First-principles data

compound	symmetry	theory	absorption cross section per unit volume of a small sphere in water from 400 to 700 nm [μm²/μm³]	absorption cross section per unit volume of a small sphere in water from 700 to 1350 nm [μm²/μm³]
YSc5Pd6	Cmmm	DFT-r2SCAN	32	6.3
SrPdPt2Si2	P-3m1	DFT-r2SCAN	27	2.6
WNiIr2	I4/mmm	DFT-r2SCAN	7.3	4.3
Ce2PaO6	Immm	DFT-r2SCAN	0.27	0.89
Y2AgAu2	P4/mbm	DFT-r2SCAN	31	6.0
SrPdSnGe2	I4mm	DFT-r2SCAN	16	5.9
Ti2Pd3Pt3	P63/mmc	DFT-r2SCAN	6.6	2.1
PtZnSi	Pnma	DFT-r2SCAN	17	4.7
Ca2Pd3AgSb4	P-4m2	DFT-r2SCAN	24	6.6
TaAl28	I-43m	DFT-r2SCAN	3.5	0.96
Y3Rh2Pt	P4/mmm	DFT-r2SCAN	26	6.0
ScPd3Sn2	Cmmm	DFT-r2SCAN	19	4.5
Cu6Au2Ge	P2/m	DFT-r2SCAN	19	2.7
Ra3Nb2S7	I4/mmm	r2SCAN+rVV10	9.2	15
CaRh2GaSi	P4/nmm	DFT-r2SCAN	21	4.7
SrMg3Rh2	P6/mmm	DFT-r2SCAN	23	6.8
Pr2Ni7P4	Pmn21	DFT-r2SCAN	19	6.4
BaCaZn2In2	P-3m1	DFT-r2SCAN	19	4.9
La4BiAs2Se	P2/m	r2SCAN+rVV10	10	4.2
Zr3Ni2PtAl3	P-62m	DFT-r2SCAN	14	4.8
Ca2Ag5Al4	Fmmm	DFT-r2SCAN	25	4.5
Y2InAl2	Cmmm	DFT-r2SCAN	12	4.7
La4CuAu2Sb8	I-42m	r2SCAN+rVV10	14	8.1
Sc3Ta2WC6	C2/m	DFT-r2SCAN	15	7.1
SmRh	Pm-3m	DFT-r2SCAN	18	6.5
Rh6Pt	C2/m	DFT-r2SCAN	6.5	1.4
LaY2AlN	P4/mmm	DFT-r2SCAN	19	3.3
Ca2MgZn	P4/mmm	DFT-r2SCAN	31	9.0
Pd6AlSn	P4/mmm	DFT-r2SCAN	13	3.6
Sc3IrAu2	P4/mmm	DFT-r2SCAN	25	6.9
YNi7O12	Im-3	r2SCAN+U	21	13
YRhSi3	I4mm	DFT-r2SCAN	12	4.6